Calculations on the (112̄0) surface of magnesium zinc sulfide Mg₂ZnS₃ in P3̄m1 (5.4-Å-thick slab) with PBEsol yield a surface energy of 1.04 J/m².

With HSE06, we obtain for a two-dimensional (2D) nanosheet of Ag1 P2 S6 Sc1 in P3̄1c (thickness of 2 layers) a calculated band gap of 3.02 eV.

With rigid-ion Morse (force field), we obtain for the (100) surface of ordered Zr₀.₂₅Ti₀.₇₅O₂ in Cmmm (9.7-Å-thick slab) a surface energy of 1.82 J/m².

Calculations on the (100) surface of NiCu in C2/m (13.6 Å film) with PBEsol yield a density of states within about 0.2 eV of the Fermi level of 1.058 states/eV per atom, a spin polarisation near the Fermi level of -51.48 % and a largest spin moment on one atom of 0.482 μB.

As measured, bulk Fe2O3 (hematite, R-3c) has a band gap of 2.2 eV. Calculations on the (0001) surface of iron oxide Fe₂O₃ in R3̄c (8.9-Å-thick slab) with WC yield a calculated band gap of 0.00 eV.

Calculations on the indium gallium aluminum nitride In₃GaAl₂N₆ in Cm with PBEsol yield a hole mass (harmonic mean over directions) of 0.400 m_e.

With PBEsol, we obtain for the neutral V(P) defect (site 3 of 4) in As1 Ga3 P2 in P1 (24-atom host supercell) a mean outward shift of the defect site's first shell of neighbours of -0.120 Å and a largest shift of a host atom of 0.454 Å.

With PBEsol, we obtain for Sr3MgSe4 in Pm-3m a bulk modulus of 48 GPa.

Calculations on ordered Al₀.₂₅In₀.₇₅P in P4̄3m with WC (remark: doubtful: it includes the strain energy of another functional's geometry) yield an energy of mixing from AlP and InP in the F-43m structure of 6.798 meV/atom.

With PBEsol, we obtain for the yttrium lutetium oxide YLuO₃ in R3c a density of 7.494 g/cm³, a mean distance to the nearest neighbour of 2.183 Å, a lattice constant a of 5.683 Å and a mean distance from Y to its 6 nearest neighbours of 2.282 Å.

With PBEsol, we obtain for a two-dimensional (2D) nanosheet of I3 P3 Sb4 (remark: doubtful) an electron affinity of 4.46 eV.

With PBEsol, we obtain for the (112̄0) surface of scandium niobium carbide ScNbC₂ in R3̄m (7.9-Å-thick slab) a surface energy of 3.26 J/m².

Calculations on the (110) surface of Hf1 O4 Si1 in F4̄3m (5.8-Å-thick slab) with PBEsol yield an electron affinity of 4.38 eV.

Calculations on the neutral Ag(Mg) defect in Mg-Ag compound MgAg in R3̄m (32-atom simulation cell, Mg-rich chemical potentials) with PBEsol yield a formation energy of 0.04 eV.

With PBEsol, we obtain for Ag1 Br2 Cl3 Li2 Na2 in Imm2 (remark: doubtful: the cell and its end members may not have kept one structure) an energy of mixing from Na4AgCl3Br2 and Li4AgCl3Br2 in the Immm structure of 14.30 meV/atom.

Calculations on the (112̄0) surface of C1 Hf2 N1 in R3̄m (6.4-Å-thick slab) with r²SCAN yield a work function of 3.34 eV.

Calculations on a two-dimensional (2D) nanosheet of Fe1 Mn1 P2 S6 in C2 (thickness of 2 layers) with rev-vdW-DF2 yield a net magnetic moment of 0.80 μB per atom.

With r²SCAN+rVV10, we obtain for the (110) surface of titanium niobium silicide TiNbSi₄ in F222 (4.2-Å-thick slab) (remark: doubtful: it includes the strain energy of another functional's geometry) a surface energy of 2.23 J/m².

Calculations on the (101̄0) surface of gallium aluminum nitride GaAl₅N₆ in P31m (14.1-Å-thick slab) with LDA (remark: doubtful: it includes the strain energy of another functional's geometry) yield a surface energy of 2.55 J/m².

With revPBE, we obtain for CrTaC2 in P-6 a formation energy of 0.09 eV per atom.

With PBE, we obtain for the (112̄0) surface of Al2 C1 S1 in R3m (3.4-Å-thick slab) a work function of 4.65 eV.

With GFN1-xTB (tight binding), we obtain for the tantalum molybdenum sulfide TaMo₃S₈ in Pmm2 (remark: doubtful: it relaxed to a cell whose proportions differ from the given one's by over 8%) a density of states within about 0.4 eV of the Fermi level of 0.297 states/eV per atom.

With RPBE+U, we obtain for the (001) surface of Sr2CuO3 in Immm (19.0 Å film) (remark: doubtful: it includes the strain energy of another functional's geometry) a surface energy of 0.45 J/m².

Calculations on the Ir-Rh-Al compound IrRh₂Al₃ in C2/m with PET-OMat-S (machine-learned potential) yield a shear modulus (Hill average) of 93.93 GPa, a Young's modulus (Hill average) of 243.9 GPa, a Poisson's ratio (Hill average) of 0.298, a longitudinal speed of sound in a polycrystal of 5.784 km/s, a transverse speed of sound in a polycrystal of 3.102 km/s and an elastic Debye temperature of 432.3 K.

Calculations on a neutral Ba-on-Na antisite (site 3 of 3) in KNa4Ba in P-6m2 (36-atom cell) with PBEsol yield a mean outward shift of the defect site's first shell of neighbours of 0.154 Å and a largest shift of a host atom of 0.167 Å.

Calculations on the neutral Hᵢ defect in Hf1 S1 Se1 in P3m1 (pure-element reservoirs, 27-atom supercell) with PBE (remark: doubtful: it includes the strain energy of another functional's geometry) yield a formation energy of 1.02 eV.

With HSE06, we obtain for Ga3 P1 Sb2 in P3m1 (remark: doubtful: the step to a band edge, which was taken from another method's bands, may not hold here) a calculated gap between filled and empty levels of 0.000 eV.

Calculations on the (100) surface of Li3Ga2AlO6 in C2/m (12.9 Å film) with HSE06@PBE yield a calculated smallest direct gap of 3.901 eV.

Calculations on Ge1 Si3 Sn2 in I4̄m2 with PBE (remark: doubtful: the gap is so narrow that the bands may be inverted) yield a hole mass (harmonic mean over directions) of 0.086 m_e.

With LDA, we obtain for the Zr(La) defect in La-Y-Al compound LaYAl₄ in F4̄3m (1 out of 4) (remark: doubtful: it includes the strain energy of another functional's geometry) a substitution energy of 0.10 eV.

In experiments on KF (Fm-3m), the band gap is 11.0 eV. With HSE06@PBE, we obtain for the potassium fluoride KF in Fm3̄m a calculated smallest direct gap of 8.088 eV.

Calculations on a two-dimensional (2D) nanosheet of In3 S1 Se2 with r²SCAN yield a calculated band gap of 2.02 eV.